First-principles data

According to DFT-HSE06, chlorine incorporated on the sulfur sublattice neighboring oxygen incorporated on the sulfur sublattice in molybdenite (molybdenum disulphide) in P6_3/mmc (2H polytype, at the measured lattice, charge +1, C3v symmetry, local vibrational mode: the 3rd highest of 3, mostly of atoms other than the defect's O, in a phonon gap) (remark: its lab check passed, but had no case like this) has a harmonic vibrational frequency of 253 cm^-1. At the HSE06 ΔSCF on r²SCAN+rVV10 geometries level, an N atom (in H3N2; bonded to H and N, and to Al of the surface) of the adsorbed product of the step N2H4 → NHNH2* + H* (N2H4 dissociates at a bond to H) on clean (10-10)-oriented AlN surface (adsorbate coverage of 1.08 per nm²) (remark: not checked against measurements; the product may have lower forms) shows a N 1s core-level shift with respect to N bound to 2 H and another N in gaseous N2H4 of -2.40 eV. At the DFT-r2SCAN level, an O atom (bonded to 3 In and 1 Ga; 2.58 Å from the defect) at interstitial H (charge -1; as a hydroxyl; nearest metals In at 2.5 Å, In at 2.6 Å, In at 2.7 Å, Ga at 2.8 Å and Ga at 3.1 Å) in amorphous indium gallium oxide with an atomic In:Ga ratio of 2:1 (remark: not checked against measurements; a learned potential made the glass; metals trap two of the electrons, and in HSE06 such forms are almost never as stable as charge +1; includes a lasting rearrangement of the glass; without the cell's charged background, about 0.2 eV higher per unit of positive charge; with the core hole its sign may differ) shows an O 1s BE shift (initial state only) vs. mean O BE of the defect-free film of 0.28 eV and an initial-state contribution to the O 1s binding energy shift, referenced to the same atom with no defect present of 0.21 eV. According to LAK on r²SCAN geometries, an O atom (bonded to 2 Ga and 1 Zn; 3.81 Å from the defect) at interstitial H (charge +1; as a hydroxyl; nearest metals Ga at 2.6 Å, Ga at 2.6 Å, In at 2.7 Å, Zn at 2.8 Å and Ga at 2.8 Å) in amorphous indium gallium zinc oxide with an atomic ratio of In:Ga:Zn = 2:3:1 (remark: such values missed their lab check; a learned potential made the glass; includes a lasting rearrangement of the glass) has a ¹⁷O C_Q of 4.48 MHz. At the DFT-r2SCAN level, scandium incorporated on the tungsten sublattice in tungsten disilicide in I4/mmm (remark: not checked against measurements; may not be converged with the cell's size) shows a Sc impurity formation energy, referenced to bulk Sc and bulk W of 1.10 eV. According to DFT-r2SCAN, Mo Σ5 (001) twist GB (bcc) with In (solute coverage of one atom per 0.99 nm²) (remark: not checked against measurements) has an E_seg^FS (substitutional site in bulk Mo → as-cleaved surface site, negative = bound) of -2.18 eV. At the LAK on r²SCAN geometries level, a Zn atom (bonded to 4 O; 3.47 Å from the defect) at interstitial H (charge -1; as a hydroxyl; nearest metals Zn at 2.5 Å, Ga at 2.5 Å, Zn at 2.5 Å, Ga at 2.7 Å and Zn at 3.0 Å) in amorphous indium gallium zinc oxide with an atomic ratio of In:Ga:Zn = 1:3:6 (remark: such values missed their lab check; a learned potential made the glass; metals trap two of the electrons, and in HSE06 such forms are almost never as stable as charge +1; includes a lasting rearrangement of the glass) shows a nuclear quadrupole coupling constant C_Q of ⁶⁷Zn of 28.3 MHz. At the DFT-r2SCAN level, an extra Ni atom in densified amorphous SiO2 (charge -1, Fermi level at mid-gap, mean over cells' lowest sites) (remark: not checked against measurements; the glass is a bond-switching model) shows a solution energy with bulk nickel as the reference state of 4.47 eV and an incorporation energy relative to an isolated Ni atom of -0.12 eV.